Computed values

Cr2Ta2O11 (space group R-3m, no. 166), substitutional S impurity at the O site (S_O) (site 3 of 3), 1 out of 22 by DSH => calculated largest gap near E_F 2.758 eV, calculated E_gap (HOMO-LUMO) 2.758 eV
In4Cu15 (space group P4/mmm, no. 123) by MS0 => near-Fermi-level density of states (DOS, window half-width ≈ 0.4 eV) 0.306 states/eV per atom
Ir2La5O12 (space group C2/m, no. 12), neutral La vacancy (V_La) (site 3 of 3), supercell size: 38 atoms by HSE12 => near-Fermi-level density of states (DOS, window half-width ≈ 0.4 eV) 0.132 states/eV per atom
NbTlOF4 (space group C2, no. 5), substitutional Zr impurity at the Nb site (Zr_Nb), 1 out of 4 by DFT (PBEsol) => substitution energy 0.6 eV
Sn7Nb10 (space group P-31m, no. 162), neutral interstitial Nb (Nb_i), supercell size: 34 atoms by r2SCAN meta-GGA => maximum displacement of a host atom from its unrelaxed position 0.325 Å
orthorhombic CaGe2O5, substitutional Bi impurity at the Ca site (Bi_Ca), 1 out of 4 by DFT-LDA => calculated largest gap near E_F 2.254 eV, calculated E_gap (HOMO-LUMO) 0.000 eV
high-temperature WLa2O6(1 0 0) slab, film 11.0 angstroms in thickness by HSE06 hybrid DFT => calculated direct band gap 4.381 eV
Ta3W2Mo3 (space group Immm), (100) surface, 8.0 Å film by DFT (PBEsol) => near-Fermi-level density of states (DOS, window half-width ≈ 0.2 eV) 0.831 states/eV per atom